First-principles data

| crystal | case | method | remark | result |
|---|---|---|---|---|
| reaction [Ag(C$_2$HO$_4$)(H$_2$O)$_2$](aq) ⇌ [Ag(C$_2$O$_4$)(H$_2$O)$_2$]⁻(aq) + H⁺(aq) | ligand, in any protonation state: oxalate | ωB97M-V/SMD//B3LYP-D4 with no outer waters and a literature proton hydration energy | this method missed its lab check; the method's mean absolute error on like measurements is 4.1 log units | acid dissociation constant (pKa) at 25 °C 2.8; standard Gibbs free energy change for the reaction at 25 °C 16.0 kJ/mol |
| proton dissociation step [Sc(H$_3$SiO$_4$)(H$_2$O)$_5$]^2+ <=> [Sc(H$_3$SiO$_4$)(OH)(H$_2$O)$_4$]^+ + H^+ in water | ligand, in any protonation state: silicate | ωB97M-V/C-PCM//B3LYP-D4 with no outer waters and a literature proton hydration energy | the same calculation in ωB97M-V/SMD missed its lab check; a structure keeps a stray imaginary mode | acid dissociation constant (pKa) at 25 °C -1.7 |